With r²SCAN, we obtain for neutral interstitial N (N_i) in tetragonal Mg9In2Sn (space group P4/mmm, no. 123) (supercell of 24 atoms) a largest atomic shift in the host crystal of 0.093 angstrom.